Simulation summary

PtIr$_{3}$ (No. 10) by PBE → ΔH$_{f}$ 0.28 eV per atom